DFT results

Compound & Symmetry & System & Theory & Result \\
\hline
Ga3PAs2 & P3m1 & neutral arsenic vacancy (site 1 of 2), 24-site supercell, all Δμ = 0 relative to the elemental phases & DFT (PBE) & defect formation energy 2.9 eV \\
HgCd3MgTe5(100) surface & Imm2 & 9.4-Å-thick slab & DFT (LDA) & ionization energy 5.4 eV \\
Ge5SSeTe3(010) surface & Cm & 6.2-Å-thick slab & SevenNet-l3i5 (machine-learned potential) & surface energy 0.3 J/m2 \\
Al2In2Sr(100) surface & Imm2 & 7.1-Å-thick slab & DFT (PBE) & work function 3.9 eV \\